Simulation summary

r2SCAN+rVV10 predicts that the reaction O-[C4H12NSi]* + MoCl5 → O-MoCl4* + [C4H12NSi]Cl at a full inhibitor layer of bis(dimethylamino)dimethylsilane (bound by SiMe2(NMe2)2 + H* → SiC4H12N* + C2H7N; 0.7 per nm²) on methylated a-SiO2 (SiOCH model) with 2.8 Si-CH3 and 1.4 OH per nm² (simulation cell cross-section 1.45 nm²) (remark: one patch of a glass that a learned potential made; the slab may have a lower form) has a r‡(Si–Cl) for the reacting atoms of 2.53 angstrom, a r‡(Mo–O) for the reacting atoms of 2.21 angstrom, a r‡(Si–O) for the reacting atoms of 2.44 angstrom and a r‡(Mo–Cl) for the reacting atoms of 2.36 angstrom.